Simulation summary

N_O near the SiO2/Si3N4 interface, d = 0.3 Å from interface 2 into a-SiO2, local coordination 2 × Si
functional: TASK
remark: one site in one model; the same calculation in HSE06 missed its lab check
transition level above valence band of amorphous Si3N4 (0/-1): 0.05 eV